First-principles data

When the point defect Mo$_{i}$ in 4H-carborundum (P6$_3$mc, hexagonal) (4H polytype, charge +1, spin 1/2, about C3v symmetry, nucleus: Mo with 6 Si at 2.19 to 2.57 Å and 6 C at 2.19 to 2.31 Å, part of the defect and with the most spin) is calculated with DD-PBE0 on HSE06 geometries (remark: not checked against measurements), the ⁹⁵Mo quadrupolar coupling constant C$_Q$ is -4.10 MHz.

We ran r²SCAN+rVV10 on a gain peak (mostly the O-H stretch of weakly hydrogen-bonded OH bonded to two Zn) in the infrared difference spectrum (after less before, reacting groups only, field normal to the surface, 20 cm-1 line width) of the step O-H* + TiCl4 → O-TiCl3* + HCl on amorphous InGaZnO4 with 6.9 OH per nm² (1.2 nm² cell) (remark: such values missed their lab check in r2SCAN+rVV10; one small patch, and a learned potential made the glass; the product may have lower forms) and found that its band position (harmonic approximation) is 3785 cm⁻¹.